First-principles data

Calculations on the recoil ejection of NH from the surface of β polymorph of Si3N4 with 6.0 OH and 6.0 NH per nm² on its (0001) facet (whole NH group kicked along the outward surface normal, 2 N–Si bonds to the surface, group's N atom 1.35 Å below the topmost atom, 1.50 nm² cell, 0 K) with RPBE on r2SCAN geometries (remark: not checked against measurements) yield a ΔE for removal of neutral NH to infinity (all atoms frozen) of 6.78 eV.
Calculations on HCHO adsorbed on Si-terminated TaSi2(10-12) with detailed balance with unit sticking on rev-vdW-DF2 (remark: this method missed its lab check on binding energies; the surface itself rearranges) yield a log10 of the desorption rate constant in s⁻¹ at 200 °C of -2.4, a log10 of the desorption rate constant in s⁻¹ at 300 °C of 1.0 and a log10 of the desorption rate constant in s⁻¹ at 400 °C of 3.4.
With HSE06 ΔSCF on r2SCAN+rVV10 geometries, we obtain for an N atom (in C9H23HfN2O; bonded to 2 C and Hf; one of 2 alike) of the adsorbed product of the step O-Hf(NEtMe)3* + iPrOH → O-Hf(NEtMe)2(OiPr)* + HNEtMe (earlier: Hf(NEtMe)4 binds at O-H and loses NEtMe as HNEtMe) on (101) surface of α-cristobalite SiO2 with a single-silanol density of 4.9 nm⁻² (coverage = 0.61/nm2) (remark: its lab check passed, but had no case like this; the product may have lower forms) a binding energy E_b of the nitrogen 1s level with respect to the vacuum level of the surface without adsorbates (calibrated to one measured line) of 402.70 eV.
Calculations on hafnium dioxide (HfO2) [#14] (monoclinic baddeleyite, a < b < c, β = 100°, under uniaxial compressive stress along [001]) with DFT (PBEsol) yield a true compressive stress at 12% compression of 18.3 GPa and a true compressive stress at 13% compression of 18.9 GPa.
Calculations on the gas-phase reaction HfCl3(NSi2H6)⁻ → HfCl3 + NSi2H6⁻ with ωB97M-V//ωB97X-D3(BJ) (remark: not checked against measurements) yield a ΔE of dissociation at 0 K of 3.05 eV.
With RPBE//rev-vdW-DF2, we obtain for MoO3* dissociation to MoO2* + O* at the (321) surface of molybdenum an energy barrier for the surface reaction from the adsorbed initial state of 0.46 eV and an apparent activation barrier, referenced to the gas-phase reactant of -5.42 eV.
With r2SCAN meta-GGA, we obtain for an O vacancy near the interface of SiO2 on polar GaN surfaces (1.8 Å into the amorphous SiO2 from interface 2, the N face, (000-1), of GaN against SiO2, at a site bonded to 1 Ga + 1 Si) (remark: one site in one model; shallow levels aren't counted; the defect moves or rebonds away from this site) a most stable defect charge state with the Fermi energy at the valence-band maximum of GaN of 2 e and a most stable defect charge when the Fermi energy is at the bottom of the GaN conduction band of 0.00 e.
With HSE06 hybrid DFT, we obtain for a Ni_Si center in 4H-silicon carbide [#186] (4H polytype, charge +1, spin 1/2, on the hexagonal site of Si, about Cs symmetry, nucleus: C with 3 Si at 1.87 to 1.88 Å and 1 Ni at 1.94 Å, 1.94 Å from the atom with the most spin) a principal ¹³C hyperfine coupling constant of smallest magnitude of 46.1 MHz, a ¹³C hyperfine tensor eigenvalue with the second-largest absolute value of 46.3 MHz, a ¹³C hyperfine tensor eigenvalue with the largest absolute value of 124 MHz and a core-polarization correction to the ¹³C Fermi-contact hyperfine coupling of -26.5 MHz.
With r2SCAN meta-GGA, we obtain for an O atom (bonded to 2 In and 2 Zn; 2.32 Å from the defect) at an O vacancy (charge +2; the missing O was bonded to 2 In, 1 Ga and 1 Zn; nearest metals Zn at 2.0 Å, In at 2.4 Å, Ga at 2.6 Å, In at 2.8 Å and Zn at 3.2 Å) in amorphous InGaZnO4 (cooled at 3 K/ps) (remark: not checked against measurements; a learned potential made the glass; without the cell's charged background, about 0.2 eV higher per unit of positive charge; with the core hole its sign may differ) an O 1s binding energy shift without final-state effects, relative to the O average in the defect-free film of 0.21 eV and an initial-state O 1s core-level binding energy shift relative to the same atom in the defect-free structure of 0.47 eV.
Calculations on S on Os's site at the I2 stacking fault on (0001) in Os [P63/mmc] with RPBE on r2SCAN geometries (remark: not checked against measurements; the reference site may not be converged; a lower structure may be missing) yield a segregation energy at the site closest to the fault plane (negative = bound) of -0.533 eV.
Calculations on B2(ads) → 2 B(ads) on Ir(111) with harmonic transition-state theory on optB88-vdW//rev-vdW-DF2 (remark: the same calculation in rev-vdW-DF2 missed its lab check on barriers) yield a log10 of the forward rate constant in s⁻¹ at 200 °C of 5.5, a log10 of the forward rate constant in s⁻¹ at 300 °C of 6.8, a log10 of the forward rate constant in s⁻¹ at 400 °C of 7.7 and a lg(k_rev/s⁻¹) at 300 °C, site-normalised, unit coverages of 5.5.
With r2SCAN+rVV10, we obtain for the reaction Ru(tmm)(CO)2* + H2 → Ru(tmm)(CO)2(H2) (which leaves the surface) on AlN(0001), with NH2 on three in four of the top Al atoms and NH3 on the rest, carrying the product of Ru(tmm)(CO)3 → Ru(tmm)(CO)2* + CO (cell footprint 1.00 nm²) (remark: not checked against measurements; the polar slab has an unscreened field; the precursor's own reaction is doubtful) a barrier height measured from the adsorbed state of 0.83 eV, a ΔE‡ relative to the separated reactants of 0.75 eV, an E(adsorbed products) − E(separated reactants) of -0.02 eV, a reaction energy to the fully separated products, referenced to the separated reactants of 0.49 eV and a by-product desorption energy of 0.51 eV.